DFT results

## monoclinic CuC4N2H4Cl2 (No. 12)
r²SCAN+rVV10 results
magnetic moment: 0.00 μ_B/atom

## V2Ni3Ga (Cmmm)
DFT (r2SCAN) results
magnetic moment: 0.72 μ_B/atom

## triclinic Ag2AuNpCl8 (No. 2)
r²SCAN+U results
magnetic moment: 0.00 μ_B/atom

## rhombohedral Ti6MoAl (No. 166)
DFT (r2SCAN) results
magnetic moment: 0.00 μ_B/atom

## cubic CrGe (No. 198)
DFT (r2SCAN) results
magnetic moment: 0.00 μ_B/atom

## triclinic AgCu2PuCl8 (No. 2)
r²SCAN+rVV10 results
magnetic moment: 0.25 μ_B/atom

## tetragonal Ti2PdPt (No. 123)
DFT (r2SCAN) results
magnetic moment: 0.00 μ_B/atom

## Sr3V(BO3)3 (R-3)
r²SCAN+U results
magnetic moment: 0.12 μ_B/atom

## tetragonal RaEu2PdO5 (No. 127)
DFT (r2SCAN) results
magnetic moment: 1.33 μ_B/atom

## triclinic MnAu2(CN)8·8H2O (No. 2)
r²SCAN+rVV10 results
magnetic moment: 0.12 μ_B/atom

## K2RuOF4 (Pbam)
DFT (r2SCAN) results
magnetic moment: 0.00 μ_B/atom

## Cs2ZnMnCl6 (Fm-3m)
r²SCAN+U+rVV10 results
magnetic moment: 0.00 μ_B/atom

## triclinic HgMnI3 (No. 2)
r²SCAN+U+rVV10 results
magnetic moment: 0.00 μ_B/atom

## CsCdMn2Br8 (P-3)
r²SCAN+U+rVV10 results
magnetic moment: 0.75 μ_B/atom

## Sc4Co3Zn (P4/mmm)
DFT (r2SCAN) results
magnetic moment: 0.00 μ_B/atom

## tetragonal Ti4MnCo5 (No. 123)
DFT (r2SCAN) results
magnetic moment: 0.78 μ_B/atom

## PbMn4S8 (R-3m)
DFT (r2SCAN) results
magnetic moment: 1.08 μ_B/atom

## tetragonal YScAl (No. 107)
DFT (r2SCAN) results
magnetic moment: 0.00 μ_B/atom

## monoclinic CuSnTeO6 (No. 15)
r²SCAN+U results
magnetic moment: 0.00 μ_B/atom

## trigonal SrAgPdF6 (No. 163)
DFT (r2SCAN) results
magnetic moment: 0.11 μ_B/atom

## hexagonal Ba3Sr3ZnIn2 (No. 189)
DFT (r2SCAN) results
magnetic moment: 0.20 μ_B/atom

## rhombohedral Y3C2 (No. 167)
DFT (r2SCAN) results
magnetic moment: 0.16 μ_B/atom

## monoclinic Sc2Cr2Ge2C (No. 12)
DFT (r2SCAN) results
magnetic moment: 0.00 μ_B/atom

## RbRa4F10 (I4/mmm)
DFT (r2SCAN) results
magnetic moment: 0.07 μ_B/atom